First-principles data

monoclinic zirconium(IV) oxide, La–N complex (La_Zr–N_O), charge +1, spin 1/2, on the O site with 3 Zr at a mean 2.09 Å, about C1 symmetry, nucleus: Zr with 7 O at 2.04 to 2.31 Å, 3.15 Å from the atom with the most spin by HSE06 hybrid DFT -> C_Q(⁹¹Zr) -37.2 MHz, asymmetry of the EFG tensor 0.69, local spin population from Voronoi analysis 0.011 electrons, spin-up minus spin-down s occupation in the atom's PAW sphere 0.002 electrons, site-projected net spin of p character (PAW sphere) 0.001 electrons, N_d↑ − N_d↓ in the atom's PAW sphere 0.006 electrons
HfZrO4 (Pc), Al on Zr's site next to W on Hf's site, polar orthorhombic phase, Hf and Zr in alternate (001) planes, charge -3, spin 1, about C1 symmetry, nucleus: Zr with 7 O at 2.06 to 2.45 Å and 1 W at 2.77 Å, 2.77 Å from the atom with the most spin by r2SCAN on HSE06 geometries (remark: not checked against measurements) -> C_Q(⁹¹Zr) 31.3 MHz